First-principles data

Mg₂HfN₃ [C2/m] was studied in DFT-r2SCAN, where its incompressibility equals 171 GPa.

Within DFT-r2SCAN, RbY₂Ti₂TaO₁₀ [P2₁/c] is found to have an incompressibility of 84 GPa.

Within DFT-r2SCAN, LiTi₅Sb₃ [P6₃/mcm] is found to have an incompressibility of 100 GPa.

Within DFT-r2SCAN, FeAl₂Si [P6₃/mmc] is found to have an incompressibility of 161 GPa.

FeCo₂C [P3̄m1] was studied in DFT-r2SCAN, where its incompressibility equals 207 GPa.

Within DFT-r2SCAN, RbGaSi2S6 [P1] is found to have an incompressibility of 27 GPa.

Cs₂LuYSi₂S₈ [C2] was studied in DFT-r2SCAN, where its incompressibility equals 24 GPa.

MgAu2HfO4 [P2/m] was studied in DFT-r2SCAN, where its incompressibility equals 139 GPa.